According to linear response in r²SCAN, Mg₅In₂ [Ibam, No. 72] has an electron-phonon coupling strength of 0.38.

According to strained cells' stresses (r²SCAN+rVV10), ZnBe₃Se₄ [P-43m, No. 215] has a longitudinal (P-wave) modulus fed into AMSET of 141 GPa.

At the r²SCAN level, zircon-type LuVO₄ [I4₁/amd, No. 141] shows a ρ_calc of 6.30 g cm⁻³, an E_hull (compound itself excluded from the hull) of -195 meV atom⁻¹ and a cohesive energy of 6.64 eV atom⁻¹. Experimentally, LuVO4 (I41/amd) has a density of 6.266 g/cm³ (zircon-type, single crystal, 296 K, X-ray density, single-crystal X-ray diffraction).

According to Boltzmann equation in r²SCAN+U, with K's mass set to 85.5, KNiIO6 [P312] (temperature: 300, mass of: K, mass: 85.5) has a fraction of κ_L due to wave-like tunneling at room temperature from the r2SCAN+U Boltzmann transport equation with one element's atomic mass altered of 1.00 %, a τ_4ph⁻¹/τ_tot⁻¹ of heat-carrying modes (300 K, BTE, r²SCAN+U, modified mass for one element) of 11.0 %, a mean free path Λ_50 at which the normalised cumulative κ_lat reaches 0.5 (r²SCAN+U BTE, one element's mass modified, T = 300 K) of 18.1 nm, a κ_L along a at room temperature (r2SCAN+U BTE, one element's mass changed) of 11.56 W/(m K), a b-axis lattice thermal conductivity κ_l at room temperature from Boltzmann transport theory in r2SCAN+U, with one element assigned a different mass of 11.56 W/(m K) and a lattice thermal conductivity along the c axis at room temperature (BTE, r2SCAN+U, one element's mass altered) of 1.40 W/(m K).

At the r²SCAN level, V₃P [P4₂/n, No. 86] shows a ρ_calc of 5.99 g cm⁻³, an E_hull (compound itself excluded from the hull) of -82 meV atom⁻¹, a cohesive energy of 5.09 eV atom⁻¹ and a total DOS at the Fermi energy of 0.64 per eV per atom.

According to AMSET without the carriers' screening of phonons (r²SCAN's bands fitted to HSE06's, with spin-orbit coupling), Ag₂HgGeSe₂S₂ [C2, No. 5] has a Fröhlich scattering fraction for electrons in the impurity-free crystal at 600 K of 95 %, a ratio of the maximum n-type power factor along the best axis to the worst-axis power factor at the same carrier concentration (AMSET, 600 K) of 1.2, an n-type PF_max at 600 K (AMSET, best axis) of 4.0 μW/(cm K²), an electron conductivity σ_n at 600 K (10¹⁹ electrons/cm³, AMSET) of 169 S/cm and an electron mobility at n = 10¹⁹ cm⁻³ and 600 K (AMSET) of 106 cm²/(V s).

At the r²SCAN level, Hf6N [P-31m] shows a r2SCAN plasma frequency of 2.42 eV, a r2SCAN resistivity of a square wire of width 8 nm at room temperature of 72.9 micro-ohm cm, a phonon contribution to the resistivity at 77 K (Ziman formula, r2SCAN meta-GGA) of 15.21 micro-ohm cm, a r2SCAN Drude scattering time τ at room temperature of 9.8 fs, a r2SCAN relative temperature coefficient of the electron-phonon resistivity, d(ln ρ)/dT, at room temperature of 0.357 % per K and a maximum-to-minimum directional resistivity ratio of 1.87.

At the r²SCAN level, Ti₄SnSb [I4mm, No. 107] shows a largest atomic magnetic moment of 0.68 μ_B, a net magnetization of 0.00 T, an abs(P(E_F)) of 0.00 % and an E(lowest non-FM order) − E(FM) of -5 meV per magnetic atom.

At the r²SCAN+U level, Ni₃MnO₆ [Cmmm, No. 65] shows a total magnetic moment per atom of 0.50 Bohr magnetons per atom.

At the r²SCAN+rVV10 level, NaSn4S8 [C2/m] shows a modulus of rigidity (G) of 15 GPa and a tensile modulus of 39 GPa.

At the HSE level, ZnTaO₃ [P-1, No. 2] shows a computed band gap of 2.68 eV.

According to AMSET (on HSE06's bands), CsBeSbSe₃ [Cmc2₁, No. 36] has an electron mobility in the photodiode of 34.0 cm²/(V s) and a hole mobility in the photodiode of 7.1 cm²/(V s).